thallium(I) chloride (Cmcm); an optimally tuned hybrid with spin-orbit coupling; calculated band gap Eg 3.45 eV [experimental value: TlCl (Pm-3m): band gap 3.22 eV (indirect)]
lithium zirconium nitride (Li3ZrN2) (R-3m); r2SCAN; mass per unit volume 3.47 g/cm^3; energy relative to competing phases 65 meV per atom; cohesive energy 4.36 eV atom⁻¹; electronic DOS g(EF) 0.09 per eV per atom
potassium sodium indium fluoride (K2NaInF6) (Fm-3m); the Bethe-Salpeter equation (on r2SCAN's bands); BSE-calculated electron–hole binding energy of the lowest-lying spin-singlet exciton 2.142 eV; E(first bright exciton) − E(S1) 451 meV; total oscillator strength f_tot of the first bright exciton 6.48 per nm³; first bright exciton's oscillator strength in its most strongly absorbed polarisation 6.5 per nm³; exciton singlet–triplet splitting 565.9 meV
delafossite copper scandium oxide (R-3m), gap: HSE06, wavelength: 589, thickness: 500; r2SCAN+rVV10 with independent particles and HSE06's gap, where absorption reaches 1 per μm (remark: by direct transitions alone, 0.05 eV above the indirect gap); threshold energy hν for an absorption coefficient of 1 per micron 3.64 eV